compound  symmetry  case  functional  remark  result
Ba7Ca16BeBr48  P31m  -  r2SCAN0  -  cell volume per atom 36.6 Å³/atom
Cd3Zn2TeSe4  Imm2  substitutional Na impurity at the Cd site (NaCd)  the study of a defect (r2SCAN+rVV10, along one configuration coordinate)  -  HR factor of the defect 20.5; acceptor-related photoluminescence bandwidth (room temperature) 0.31 eV
ScAg3In2  P-62m  (10-10) slab  r2SCAN meta-GGA  -  work function Φ 4.33 eV
LiCa7Te8F48  I4mm  (112) surface  r2SCAN meta-GGA  perhaps lowered by a distortion  surface energy γ 0.42 J m⁻²
LaBiMgTiO6  R3  -  r2SCAN meta-GGA  -  incompressibility 115 GPa
KTa2W4N8  Pmm2  -  r2SCAN meta-GGA  -  enthalpy of formation -0.74 eV per atom
Ag37Pb2  P-3  -  r2SCAN meta-GGA  -  net spin moment 0.00 Bohr magnetons per atom
TiNbV2O9I  P4/n  -  r2SCAN+rVV10  -  crystallographic density Dx 3.89 g/cc; cohesive energy Ec 6.08 eV per atom
Ba3Zn2Sc2As2O5  I4/mmm  -  HSE06 hybrid DFT  -  calculated E_gap 1.18 eV
LaTe3  Cmcm  -  r2SCAN+rVV10  -  cell volume per atom 32.3 Å³/atom
GaGeH3CO3  P-31c  (0001) surface  r2SCAN+rVV10  -  EA (semi-local DFT) 1.80 eV; semilocal ionization energy 6.15 eV
Ti2TaZnC2  P63/mmc  interstitial He  r2SCAN meta-GGA  -  binding energy of a single interstitial He atom -1.15 eV; change in cell volume induced by one extra helium atom 5.7 Å^3; change in total magnetization of the cell upon insertion of one He atom 0.00 Bohr magnetons
LiSc2Ti2N5  P-1  -  HSE06 hybrid DFT  -  net spin moment 0.00 Bohr magnetons per atom
AlB2-type VB2  P6/mmm  (10-11) slab  RPBE  -  non-dissociative H2O adsorption energy with the RPBE functional -0.26 eV
VW5Sn  I4/mmm  -  r2SCAN meta-GGA  -  surface energy weighted by Wulff facet area fractions 1.52 J m⁻²; proportion of the equilibrium particle surface occupied by the dominant facet type 64 %; flatness of the equilibrium crystal habit 3.49; elongation of the equilibrium crystal shape 1; degree of sphericity of the equilibrium crystal habit 0.70; formation energy of a 5 nm nanoparticle 0.267 eV per atom
RbCr3O5  C2/m  -  r2SCAN meta-GGA  -  largest local moment 2.42 Bohr magnetons; volume magnetization μ0M 0.33 T; ferromagnetic stabilization energy relative to the lowest competing magnetic order -71 meV per magnetic atom
Sc4W4C7  R3m  -  r2SCAN meta-GGA  -  crystallographic density Dx 9.36 g/cc; cohesive energy Ec 7.21 eV per atom; N(EF) 0.30 per eV per atom
Pr3NiTe  P21/m  (1 0 -1) slab, ISPIN = 1  r2SCAN+rVV10  -  surface energy γ 0.70 J m⁻²
Zn24Cr7UN32  Cm  (0 0 1) slab, ISPIN = 1  r2SCAN meta-GGA  -  surface energy γ 1.03 J m⁻²
Rh2AlGe  P4/mmm  (0 0 1) slab  r2SCAN meta-GGA  -  work function Φ 4.61 eV
Ca8HgGe15O40  Cm  -  HSEsol  -  cell volume per atom 10.8 Å³/atom
Cs2KSiF7  P4/mbm  -  HSE06 hybrid DFT  -  calculated direct gap Eg^dir 7.65 eV
TiWC2  R-3m  -  r2SCAN meta-GGA  -  crystallographic density Dx 10.48 g/cc; cohesive energy Ec 7.53 eV per atom; N(EF) 0.189 per eV per atom
Pt5Al6O12  P-62m  -  r2SCAN meta-GGA  -  incompressibility 202 GPa
V4Mn5Co  P4/m  -  r2SCAN meta-GGA  -  incompressibility 112 GPa
Na4CuSc2In3ZrS12  C2/m  (0 0 1) slab, slab: large  the study of adsorption in HSE06+D4 (starting from r2SCAN+rVV10's structures)  -  adsorption energy E_ads of CO calculated using HSE06 with the D4 dispersion correction -0.91 eV
Zn5In4As4Te5  Imm2  -  r2SCAN+rVV10  -  enthalpy of formation -0.45 eV per atom
Cs6Ag3Ta2SbTe8Se4  Fddd  neutral missing Ag atom (VAg)  r2SCAN+rVV10  -  change in total cell magnetization due to one vacancy 0.83 Bohr magnetons
Cs2GeCl4  Pnma  no spin  r2SCAN+rVV10  -  enthalpy of formation -1.80 eV per atom
La2Mn2Ni15  R-3m  -  r2SCAN meta-GGA  -  largest local moment 3.68 Bohr magnetons; volume magnetization μ0M 0.69 T; abs((N_↑ − N_↓)/(N_↑ + N_↓)) at EF 58 %; ferromagnetic stabilization energy relative to the lowest competing magnetic order 9 meV per magnetic atom
Y5N4F2  P-3m1  -  r2SCAN+rVV10  -  incompressibility 143 GPa
Fe2Cr3O12  Pbcn  -  r2SCAN+U+rVV10  -  crystallographic density Dx 3.15 g/cc; energy relative to competing phases 19 meV per atom